DFT results

AlNO2Zn2 in Cmc2_1, orthorhombic, Zn vacancy, equilibrated with the crystal's decomposition phases | r²SCAN with HSE06 band edges (remark: further charges may be stable) | energy of formation for net charge -2 with the electron chemical potential at the VBM: 8.65 eV
ZrMoSi in Pnma, (001) surface, ending in Zr over Si | r2SCAN | surface energy γ: 2.53 J m⁻²
ordered Mg0.5Zn0.5O in P3m1, trigonal, O vacancy, on the 1a site, fractional coordinates 0, 0, 0.61 | r²SCAN with HSE06 band edges (remark: further charges may be stable) | PL FWHM (300 K, hole capture, initial charge 0): 0.59 eV
ScSe3Si in R-3, rhombohedral, neutral Sc vacancy, Sc-rich growth conditions | r²SCAN+rVV10 | ΔM_tot: 1 μ_B
γ-N4Si3, antisite N on the Si sublattice, on the 8a site, fractional coordinates 0.12, 0.12, 0.12 | r²SCAN with HSE06 band edges (remark: further charges may be stable) | PL FWHM (300 K, hole capture, initial charge -1): 0.64 eV
spurrite (CCa5O11Si2), B replacing Si, Wyck. 4e, frac. coords 0.44 0.22 0.37, defect's lowest-energy growth limit | r²SCAN with HSE06 band edges | energy of formation for net charge +1 with the electron chemical potential at the VBM: 1.17 eV | energy of formation for net charge 0 with the electron chemical potential at the VBM: 1.56 eV | energy of formation for net charge -1 with the electron chemical potential at the VBM: 2.97 eV
Ba2CuNiP2 in P-6m2, hexagonal, neutral Ba vacancy, Ba-rich growth conditions | r2SCAN | ΔE_f: 2.99 eV
Bi2O2Se3Sr2 in C2/m, monoclinic, Bi vacancy | HSE06 | (−/3−) CTL above the VBM: 0.69 eV | (−/3−) CTL below the CBM: 0.99 eV
In3La3Ni2 in C2/m, monoclinic, (20-1) facet, terminated by half a plane of La, with In beneath | r2SCAN | surface energy γ: 0.94 J m⁻²
CdSb-type SbZn, (010) facet, Zn-terminated, with Sb beneath, from the bulk band edges | HSE06 | electron affinity: 3.93 eV
BiCaO3 in R3, rhombohedral, (10-17) facet, Bi-terminated, with O beneath | r2SCAN | vacuum work function: 4.51 eV
RuxFe1−xSi (x = 0.733) in Pm-3m, cubic, substitutionally disordered alloy | r2SCAN | volume: 11.8 Å³ per atom
Cl6HoNa3 in P2_1/c, monoclinic, (10-1) facet, Cl-terminated, with Cl and Cl beneath, from the bulk band edges | HSE06 (remark: 4f levels left out) | IP: 8.79 eV
O9Si3SnSr in P-6c2, hexagonal, O vacancy, Wyckoff position 6k (0.42, 0.29, 0.25) | DD-RSH-CAM (remark: further charges may be stable) | (2+/0) CTL above the VBM: 4.52 eV | (2+/0) CTL below the CBM: 3.78 eV
NiAs-type IrSn, (10-10) facet, Sn-terminated, with 2 Ir beneath | r2SCAN | vacuum work function: 4.50 eV
Cu2O3 in R-3c, rhombohedral, (0001) facet, Cu-terminated, with 3 O beneath | r2SCAN | surface energy γ: 1.18 J m⁻²
Al2Sb6Sr5 in Pnma, orthorhombic, H interstitial, in the growth limit that most favours this defect | r²SCAN+rVV10 with HSE06 band edges (remark: further charges may be stable) | energy of formation for net charge +1 with the electron chemical potential at the VBM: 1.05 eV | energy of formation for net charge -1 with the electron chemical potential at the VBM: 1.78 eV
rock salt LaP in Fm-3m, cubic, Zr replacing La, in the growth limit that most favours this defect | r²SCAN+rVV10 with HSE06 band edges | defect formation energy with E_F halfway between the VBM and CBM: 0.23 eV
Ag2Yb in I4/mmm, tetragonal, (001) facet, Ag-terminated, with Yb beneath | r2SCAN | azimuthally averaged tensile surface stress: 0.7 N/m
BaSr3F8 in Pm-3m, K on Ba's site | HSE06 (remark: further charges may be stable) | (0/−) CTL above the VBM: 0.99 eV | (0/−) CTL below the CBM: 7.64 eV
RbS2Y in R-3m, rhombohedral, (0001) facet, terminated by half a plane of Rb, with S beneath, from the bulk band edges | r²SCAN+rVV10 | IP: 1.88 eV
AgInS2 in R-3m, rhombohedral, Sr replacing Ag, in the growth limit that most favours this defect | r²SCAN with HSE06 band edges | energy of formation for net charge +1 with the electron chemical potential at the VBM: -0.42 eV | energy of formation for net charge 0 with the electron chemical potential at the VBM: 0.48 eV
titanite-type CaGe2O5 in C2/c, monoclinic, (110) facet, O-terminated, with CaGeO beneath | r2SCAN | occupied surface-state energy relative to the VBM: 0.70 eV | azimuthally averaged tensile surface stress: 2.1 N/m
Ba8Bi4F2O in I4/mmm, tetragonal, (101) facet, terminated by half a plane of BaO, with Ba beneath, from the bulk band edges | HSE06 | electron affinity: 1.53 eV
Pd7Se2 in P2_1/c, monoclinic, neutral Pd vacancy, in the palladium-rich limit, 4e position at fractional coordinates 0.47, 0.6, 0.65 | r2SCAN | unrelaxed defect formation energy: 0.48 eV | ΔM_tot: 0.0 μ_B
CoO6Sr2Ta in Fm-3m, cubic, F replacing O, in the growth limit that most favours this defect | r²SCAN with HSE06 band edges | defect formation energy with E_F halfway between the VBM and CBM: 0.56 eV
Cu12Zr in I4/mmm, tetragonal, neutral Zr vacancy, Zr-rich growth conditions | r2SCAN | unrelaxed defect formation energy: 2.96 eV | ΔM_tot: 0.0 μ_B
AlH6La in R-3m, rhombohedral, (11-20) facet, terminated by 2 H, with LaAlH2 beneath, from the bulk band edges | r2SCAN | electron affinity: 3.07 eV
Ba2C5Ca2Ni3 in C2/m, monoclinic, (001) facet, Ba-terminated, with C beneath | r2SCAN | surface energy γ: 0.57 J m⁻²
Br3Cu3P4S3 in Pnma, orthorhombic, Cl replacing Br, 8d (0.2, 0.05, 0.84), μ_i fixed by the compound's decomposition products | r²SCAN with HSE06 band edges | energy of formation for net charge 0 with the electron chemical potential at the VBM: 0.26 eV
CoPW in Pnma, orthorhombic, (001) facet, W-terminated, with P beneath | r2SCAN | surface energy γ: 2.59 J m⁻²
Ga3IrY3 in C2/m, monoclinic, (010) facet, Ga3IrY3-terminated, with Ga3IrY3 beneath | r2SCAN | vacuum work function: 3.67 eV